Computed values

| Crystal | Space group | Case | expt. | Theory | Result |
|---|---|---|---|---|---|
| ZnTiO3 | Pna21 | - | ZnTiO3 (R-3): band gap 3.1 eV | HSE06 | computed band gap 4.5 eV |
| Cr2In | I4/mmm | (101) surface, 8.6 Å film | - | PET-OMat-S (machine-learned potential) | surface energy 1.5 J/m^2 |